Calculated properties

Compound; Symmetry; expt.; Theory; Remark; Formation energy [eV/atom]
C1 Mg1 Zr2; P6_3/mmc; -; revTPSS; -; -0.6
titanium ditelluride (TiTe2); P6_3mc; TiTe2 (P-3m1): formation enthalpy -50.9 kcal/mol; HSE06 hybrid DFT; doubtful: it includes the strain energy of another functional's geometry; -0.8
Hf1 S3 Te1 Zr1; P3m1; -; r²SCAN+rVV10; -; -1.7
Mg3Hg2O5; I4/mmm; -; DFT-LDA; doubtful: it includes the strain energy of another functional's geometry; -2.2
BaZnF4; Cmcm; -; MS-B86bl; doubtful: it includes the strain energy of another functional's geometry; -2.9
Hg5 La2 Si2 Zn1; Amm2; -; SevenNet-0 (machine-learned potential); -; -0.3
Mg1 O4; P2/m; -; r²SCAN+D3(BJ); -; -0.8
Bi2 Cd1 Sr2; Cmc2_1; -; rev-vdW-DF2; doubtful: it includes the strain energy of another functional's geometry; -0.7
Ag1 Cd2 Ga1 O4; I-42m; -; r2SCAN meta-GGA; -; -1.3
zinc oxide (ZnO); R3m; ZnO (P63mc): formation enthalpy -348.28 kJ/mol, or -1.8048 eV/atom (298.15 K); r2SCAN meta-GGA; -; -1.6
Hf2 Sn1 Ta1; Ama2; -; PET-OMat-S (machine-learned potential); -; -0.1
Ir1 Pt3; I4/mmm; -; r²SCAN+rVV10; -; 0.1
A15 V3Al; -; -; DFT-LDA; doubtful; -0.1
La3P2S; Immm; -; r2SCAN meta-GGA; -; -2.1
In4NPAs2; P-4m2; -; DFT (PBEsol); -; 0.0
BiInO3; R-3; -; r2SCAN meta-GGA; -; -1.5
La3 N1 O1 S1 Se1; Cm; -; r2SCAN meta-GGA; -; -2.6
Al1 Ge5 Ni4 Rh2; I4/mmm; -; PET-OMat-S (machine-learned potential); -; -0.2
Be3Zn2S3Se2; R3m; -; r2SCAN meta-GGA; -; -1.0
sodium yttrium sulfide (NaYS2); I4_1/amd; -; AM05; doubtful: it includes the strain energy of another functional's geometry; -1.8
O4 Si1 Sn1; P222_1; -; AM05; doubtful: it includes the strain energy of another functional's geometry; -2.0
Ag2Ga2SSe3; C2; -; r2SCAN meta-GGA; -; -0.6
Nb1 Ru4 Ta1 Ti2; P4/mmm; -; DFT (PBEsol); -; -0.5
Ag1 Mg2 Ni1; Fm-3m; -; DFT (PBEsol); -; -0.1
Rh1 Si2; Fm-3m; -; vdW-DF2; -; -0.2
copper cobalt tin selenide (Cu2CoSnSe4); I-42m; -; HSE06 hybrid DFT; doubtful: it includes the strain energy of another functional's geometry; -0.5
Hg1 Ni7; Fm-3m; -; r2SCAN meta-GGA; -; 0.2
Br1 F2 I1 O2 Sn4; Cmm2; -; PBEsol+D3; doubtful: it includes the strain energy of another functional's geometry; -1.5
Ir1 K1 Te2; P6_3/mmc; -; r2SCAN meta-GGA; doubtful: two programs disagree under PBEsol; -0.6
Cu1 Ga1 O4 Si1; Imma; -; r2SCAN meta-GGA; -; -1.9
Ca4BiTeSBr; I-4m2; -; MS1; -; -1.6
Ag2 La1 Zn3; P6/mmm; -; PET-OMat-S (machine-learned potential); -; -0.3